a-SiO2 (4.1 OH/nm²), reaction O-H* + SiH3(NiPr2) → O-SiH2(NiPr2)* + H2 (first ligand exchange), A_cell = 1.45 nm² by RPBE//r²SCAN+rVV10 (remark: r2SCAN+rVV10 missed its lab check on barriers; one patch of a glass that a learned potential made) -> Ea (from the adsorbed state) 1.42 eV
cubic Mo in #229, He interstitial at a ⟨100⟩ edge dislocation, b = ⟨100⟩, ξ ∥ ⟨011⟩, (011) glide plane, defect repeated periodically every 8.9 Å along the line by RPBE on PBEsol geometries (remark: the same calculation in r2SCAN missed its lab check in other metals) -> binding energy to the dislocation (positive = attractive) 3.05 eV
hydroxylated monoclinic ZrO2 (-111) facet with 4.5 μ-OH groups per nm², surface Zr atom (bonded to 6 O, and to N of the adsorbate; 1.3 Å below the adsorbate-free surface's top heavy atom) beside the adsorbed product of the step O-H* + O-Hf(NEtMe)3* → (O)2Hf(NEtMe)2* + HNEtMe (earlier: Hf(NEtMe)4 binds at O-H and loses NEtMe as HNEtMe), adsorbed at a surface density of 0.75 × 10¹⁴ per cm² by PBEsol ΔSCF on r²SCAN+rVV10 geometries (remark: its lab check passed, but had no case like this; its calibration, in a metal, may not carry over; the product may have lower forms; less sure for a transition metal in a compound) -> BE(Zr 3d5/2) relative to E_vac of the surface prior to adsorption (single-line experimental calibration) 185.68 eV
clean tetragonal W2N(001) with the β-Mo2N structure, ordered monolayer of the amine C12H27N (R-NH2 → RNH2*, R = dodecyl), molecules packed at 3.64 per nm², 2 to a cell by optB88-vdW on rev-vdW-DF2 geometries (remark: not checked against measurements; noisy by about 0.05 eV) -> substrate work function before coating 4.24 eV
clean Rh(111), band of the C-C stretch of CH bonded to two C and Ru (the lower in wavenumber of 2 such; one mode per cell) at the reacting site after the step RuCp2 → Ru(C5H5)* + C5H5*, 1.0 nm² per periodic cell by PBEsol (remark: not checked against measurements; the product may have lower forms) -> out-of-plane IR intensity per cell 5.4 km/mol
an O vacancy near the interface of SiO2 on Si0.75Ge0.25(001) strained to Si, 5.7 Å into the amorphous SiO2 from interface 1, total charge 0, reaction: Si-Si + HCl → Si-Cl + H-Si by HISS (remark: one path at one site in one model; an end point may not be fully relaxed; may include a change elsewhere in the stack; more than one step, with one saddle converged; not checked against measurements) -> activation energy of the reverse reaction 3.13 eV
reaction Al(N(CH3)2)2I* → Al(N(CH3)2)I* + N(CH3)2* on Al/Cu-terminated θ-CuAl2(101) by harmonic transition-state theory on RPBE//rev-vdW-DF2 -> log10 of the forward rate constant in s⁻¹ at 200 °C 8.8, log10 of the forward rate constant in s⁻¹ at 300 °C 9.7, log10 of the forward rate constant in s⁻¹ at 400 °C 10.4, 300 °C reverse rate constant per site at unit coverages, log10(k/s⁻¹) 8.0, log10 of the reactive sticking probability at 300 °C -3.2
In-Zn-O in the amorphous phase (In:Zn at. ratio 5:1), O atom (of those within 4 Å) whose 1s level changes most at an O vacancy holding one H (charge +1) by LAK ΔSCF on r²SCAN geometries (remark: not checked against measurements; a learned potential made the glass; without the cell's charged background, about 0.2 eV higher per unit of positive charge; some sites include a lasting rearrangement of the glass) -> mean O 1s core-level binding-energy shift over 21 sites (relative to the O mean in the defect-free film) 0.19 eV, lowest O 1s core-level shift among 21 sites, relative to the mean O 1s binding energy of the defect-free film -0.30 eV, O 1s binding energy minus its mean over O atoms in the defect-free film, highest of 21 sites 0.71 eV, ΔEB(O 1s) averaged over the 8 sites with a first coordination shell of 3 In and 1 Zn, measured from the mean O value in the film without defects 0.35 eV, avg. ΔBE(O 1s) (9 sites bonded to 4 In, vs. mean O BE of the defect-free film) 0.06 eV
a-InGaZnO (In:Ga:Zn = 2:3:1), O atom (neighbours Ga at 1.91 Å (which has 4 O), Ga at 2.12 Å (4 O), In at 2.15 Å (5 O), In at 2.57 Å (6 O); 2.4 Å from the defect) at an O vacancy (charge 0; the missing O was bonded to 2 In and 2 Ga; nearest metals In at 1.9 Å, Ga at 1.9 Å, Ga at 2.4 Å, In at 2.4 Å and In at 3.6 Å) by r²SCAN ΔSCF (remark: not checked against measurements; a learned potential made the glass) -> O 1s core-level binding energy shift relative to the O average in the defect-free film 0.22 eV
In-Ga-O in the amorphous phase (In:Ga at. ratio 1:2), Ga atom (bonded to 4 O; 3.67 Å from the defect) at interstitial H (charge -1; as H on metal; nearest metals Ga at 1.5 Å, In at 2.7 Å, Ga at 2.8 Å, Ga at 3.5 Å and Ga at 3.6 Å) by HSE06 on r²SCAN geometries (remark: such values missed their lab check; a learned potential made the glass; usually not the lowest form at this charge; includes a lasting rearrangement of the glass) -> ⁷¹Ga quadrupolar coupling constant C_Q -15.0 MHz
an O vacancy holding one H in amorphous In-W oxide (In:W = 5:1) by HSE06 (relaxed in HSE06) (remark: a learned potential made the glass; not checked against measurements; leaves out levels buried in the valence band; some of its traps are shallow in r2SCAN, and may ionise in a larger cell) -> site-to-site standard deviation of the filled Kohn-Sham defect level, q = -1 0.33 eV
initially bare monoclinic HfO2(-111), after adding 10.7 HF per nm², one impact of a neutral 25 eV Ar atom, along the surface normal, aiming point 0.1 Å from the uppermost Hf atom, trajectory missing F 1.5 Å above the top by 1.08 Å and F 0.9 Å above the top by 1.79 Å, 0 K slab, at the instant of maximum force on the projectile by HSE06 on r²SCAN geometries (remark: not checked against measurements; one trajectory, not a mean) -> potential energy V (zero for the slab at rest with the projectile far away) 11.65 eV
clean Ir(111), ordered monolayer of the sulfonic acid C12H26O3S (R-SO3H → RSO3* + ½ H2, R = dodecyl), molecules packed at 3.93 per nm², 1 to a cell by optB88-vdW on rev-vdW-DF2 geometries (remark: this kind of calculation missed its lab check; such changes were mostly too negative; noisy by about 0.05 eV) -> work-function modification Δϕ due to the coating -0.38 eV
p(2×2) asymmetric-dimer phase of bare Si(100), band of the symmetric N-C stretch of CH3 bonded to N (the lower in wavenumber of 2 such; one mode per cell) at the reacting site after the step HfCp(NMe2)3 → Hf(C5H5)(NMe2)2* + NMe2*, 1.2 nm² per periodic cell by rev-vdW-DF2 (remark: the product may have lower forms) -> harmonic frequency 890 cm-1
SrO-ended tetragonal SrTiO3(001) after HBr adsorption at 9.9 per nm² on the bare surface, 1.21 nm² slab cell by HSE06//r²SCAN+rVV10 (remark: a lower structure may exist; a rebuilt layer, which a real surface needn't reach) -> valence band maximum of the slab's upper half relative to vacuum -8.14 eV, LUMO level of the upper half of the slab relative to vacuum -5.02 eV
c-BN, point defect Ti_B, M_tot = 0 μ_B at q = +1, M_tot = 1 μ_B at q = 0 by r²SCAN (remark: such values missed their lab check) -> 0 K emission peak width (FWHM) for capture of a CBM electron by the +1 charge state 0.59 eV, emission bandwidth at 0 K for hole capture by a center of charge 0 0.57 eV